Computed values

Compound & Space group & Functional & Remark & Result \\
\hline
alumotantite (AlTaO$_{4}$) & - & DFT-r2SCAN & - & formation energy from the elements -3.22 eV atom⁻¹ \\
Pd(111)/Cu$_{2}$HgSiS$_{4}$(010) junction & - & r²SCAN+rVV10 & this method failed a lab check: work of separation & work of separation per unit area 1.50 J/m^2 \\
HfSiO$_{4}$(110) grown on MnF$_{2}$(101) & - & r²SCAN+rVV10 with HSE06 band edges & - & valence band discontinuity ΔE$_{v}$ (positive if higher in HfSiO$_{4}$) -0.862 eV; conduction band discontinuity ΔE$_{c}$ (positive if higher in HfSiO$_{4}$) 1.61 eV \\
Pa(101)/Cu(100) junction, lattice match 4 & - & r²SCAN+rVV10 & - & work of separation per unit area 3.26 J/m^2; shortest interatomic distance across the interface 2.79 angstrom; work function of Pa minus that of Cu -1.11 eV \\
K$_{2}$HgO$_{2}$(001) grown on InGa$_{3}$N$_{4}$(010) [wurtzite (11-20)] & - & r²SCAN+rVV10 with HSE06 band edges & - & valence band discontinuity ΔE$_{v}$ (positive if higher in K$_{2}$HgO$_{2}$) -0.565 eV; conduction band discontinuity ΔE$_{c}$ (positive if higher in K$_{2}$HgO$_{2}$) 0.534 eV \\
monolayer MoTe2 on NiSi2(111) & - & r²SCAN+rVV10 with HSE06 band edges & this method failed a lab check: a barrier's change between two contacts, against spectra & n-SBH 0.581 eV; p-SBH 0.795 eV \\
P-3m1 Ta2C(01-11) on Fm-3m TiN(100) & - & r²SCAN+rVV10 & - & work of separation per unit area 2.70 J/m^2; shortest interatomic distance across the interface 2.17 angstrom; work function of Ta$_{2}$C minus that of TiN 1.70 eV \\
YOF(01$\bar{1}$2) grown on LiI(110), lattice match 3 & - & r²SCAN+rVV10 with HSE06 band edges & - & valence band discontinuity ΔE$_{v}$ (positive if higher in YOF) -2.33 eV; conduction band discontinuity ΔE$_{c}$ (positive if higher in YOF) -0.630 eV \\
δ-NbN(100)/AlGaN$_{2}$(010) [wurtzite (10-10)] junction & - & r²SCAN+rVV10 & this method failed a lab check: work of separation & work of separation per unit area 1.93 J/m^2 \\
P-3m1 CaMg2Bi2(0001) on F-43m GaAs(111)A, fit 2 & - & r²SCAN+rVV10 with HSE06 band edges & - & valence band discontinuity ΔE$_{v}$ (positive if higher in CaMg$_{2}$Bi$_{2}$) 0.733 eV; conduction band discontinuity ΔE$_{c}$ (positive if higher in CaMg$_{2}$Bi$_{2}$) -0.00299 eV \\
In(001)/1L WSi$_{2}$N$_{4}$ & - & r²SCAN+rVV10 with HSE06 band edges & this method failed a lab check: a barrier's change between two contacts, against spectra & n-SBH 0.889 eV; p-SBH 1.81 eV \\
SrMg$_{2}$Sb$_{2}$(10$\bar{1}$1)/CdTe(100) junction, lattice match 2 & - & r²SCAN+rVV10 & - & work of separation per unit area 0.580 J/m^2; shortest interatomic distance across the interface 2.82 angstrom; dipole-induced potential shift at the interface -0.796 eV \\
PrCd(111)/hexagonal MoS$_{2}$(0001) junction & - & r²SCAN+rVV10 & - & shortest interatomic distance across the interface 2.91 angstrom; dipole-induced potential shift at the interface -2.16 eV \\
GaAs$_{0.6875}$P$_{0.3125}$/Al$_{0.1875}$Ga$_{0.8125}$As$_{0.25}$P$_{0.75}$ heterostructure (substrate: GaAs(001)) & - & HSE06 + spin-orbit coupling & - & conduction band discontinuity ΔE$_{c}$ (positive if higher in Al$_{0.1875}$Ga$_{0.8125}$As$_{0.25}$P$_{0.75}$) -0.0609 eV; valence band discontinuity ΔE$_{v}$ (positive if higher in GaAs$_{0.6875}$P$_{0.3125}$) 0.231 eV; theoretical energy gap of GaAs$_{0.6875}$P$_{0.3125}$ 1.55 eV; theoretical energy gap of Al$_{0.1875}$Ga$_{0.8125}$As$_{0.25}$P$_{0.75}$ 1.72 eV \\
Fm-3m Au(100) on P42/mbc PdSe(001) & - & r²SCAN+rVV10 & - & shortest interatomic distance across the interface 2.57 angstrom; dipole-induced potential shift at the interface -0.00587 eV \\
Ar(100) grown on PrN(100), lattice match 2 & - & r²SCAN+rVV10 with HSE06 band edges & 4f levels left out & valence band discontinuity ΔE$_{v}$ (positive if higher in Ar) -7.99 eV; conduction band discontinuity ΔE$_{c}$ (positive if higher in Ar) 2.01 eV \\
Pnnm PtGe2(110) on P4/nmm LaCuOSe(100), fit 4 & - & r²SCAN+rVV10 & - & shortest interatomic distance across the interface 1.93 angstrom; dipole-induced potential shift at the interface 0.909 eV \\
Fm-3m SrS(100) on Pca21 ZrO2(110) & - & r²SCAN+rVV10 with HSE06 band edges & - & valence band discontinuity ΔE$_{v}$ (positive if higher in SrS) 1.39 eV; conduction band discontinuity ΔE$_{c}$ (positive if higher in SrS) -0.699 eV \\
InN(0001)A grown on hexagonal MoTe$_{2}$(0001) & - & r²SCAN+rVV10 with HSE06 band edges & - & valence band discontinuity ΔE$_{v}$ (positive if higher in InN) -0.975 eV; conduction band discontinuity ΔE$_{c}$ (positive if higher in InN) -1.50 eV \\
GaAs/In$_{0.3125}$Al$_{0.125}$Ga$_{0.5625}$As$_{0.5625}$P$_{0.4375}$ heterostructure (substrate: GaAs(001)) & - & HSE06 + spin-orbit coupling & - & conduction band discontinuity ΔE$_{c}$ (positive if higher in In$_{0.3125}$Al$_{0.125}$Ga$_{0.5625}$As$_{0.5625}$P$_{0.4375}$) 0.0993 eV; valence band discontinuity ΔE$_{v}$ (positive if higher in GaAs) 0.198 eV; theoretical energy gap of GaAs 1.30 eV; theoretical energy gap of In$_{0.3125}$Al$_{0.125}$Ga$_{0.5625}$As$_{0.5625}$P$_{0.4375}$ 1.60 eV \\
R-3m Sr2NI(10-14) on Pm-3m BaSnO3(110) & - & r²SCAN+rVV10 & - & work of separation per unit area 0.853 J/m^2; shortest interatomic distance across the interface 2.42 angstrom; dipole-induced potential shift at the interface -0.941 eV \\
Sb(0001) on fluorite-structured PbF$_{2}$(111) & - & r²SCAN+rVV10 & this method failed a lab check: a work of adhesion's change between two substrates & interface separation energy 0.250 J/m^2; W$_{adh}$ (upper limit 2 × metal surface energy) 0.253 J/m^2 \\
F-43m AlSb(100) on I-42m Cu2CdGeTe4(001) & - & r²SCAN+rVV10 & - & work of separation per unit area 1.20 J/m^2; shortest interatomic distance across the interface 2.53 angstrom; dipole-induced potential shift at the interface 0.834 eV \\
P-3m1 CaO2H2(0001) on P-3m1 MgI2(0001) & - & r²SCAN+rVV10 & - & work of separation per unit area 0.180 J/m^2; shortest interatomic distance across the interface 2.61 angstrom; dipole-induced potential shift at the interface 0.0161 eV \\
tetragonal Zr$_{3}$SiO$_{8}$ & I$\bar{4}$2m & r²SCAN+rVV10 & - & r2SCAN+rVV10 work of adhesion W$_{ad}$ with Al(111) 1.26 J/m^2; ratio of work of adhesion to work of cohesion for the interface with Al(111) (DFT, r2SCAN+rVV10) 0.574 \\
V(100)/Ta$_{2}$B(101) junction, lattice match 4 & - & r²SCAN+rVV10 & - & work of separation per unit area 5.33 J/m^2; shortest interatomic distance across the interface 2.21 angstrom; work function of V minus that of Ta$_{2}$B 0.278 eV \\
MgAs$_{4}$(103)/Cu$_{2}$ZnSnS$_{4}$(100) junction & - & r²SCAN+rVV10 & - & work of separation per unit area 1.01 J/m^2; shortest interatomic distance across the interface 2.31 angstrom; dipole-induced potential shift at the interface 0.0429 eV \\
1L-GaSe/1L-Sb$_{2}$Te$_{3}$ & - & r²SCAN+rVV10 & - & binding energy per unit area 13.3 meV Å⁻²; separation between the two sheets 3.56 angstrom; interface dipole (ID) -0.0362 eV \\
1L-PtTe$_{2}$/1L-Bi$_{2}$Te$_{3}$ & - & r²SCAN+rVV10 with HSE06 band edges & unreliable, as it has next to no gap; this method failed a lab check: barrier for holes & valence band discontinuity ΔE$_{v}$ (positive if higher in Bi$_{2}$Te$_{3}$) -1.00 eV \\
Pm-3m RuAl(110) on F-43m VFeSb(110) & - & r²SCAN+rVV10 with HSE06 band edges & this method failed a lab check: a barrier's change between two metals on one substrate & n-SBH 0.817 eV; p-SBH 0.628 eV \\
1L-HfS$_{2}$/1L-SbI$_{3}$ & - & r²SCAN+rVV10 with HSE06 band edges & - & conduction band discontinuity ΔE$_{c}$ (positive if higher in HfS$_{2}$) -0.823 eV \\
Ibam Ba2ZnAs2(010) on I41/a HfGeO4(001) & - & r²SCAN+rVV10 & - & work of separation per unit area 0.678 J/m^2; shortest interatomic distance across the interface 2.79 angstrom; dipole-induced potential shift at the interface -1.02 eV \\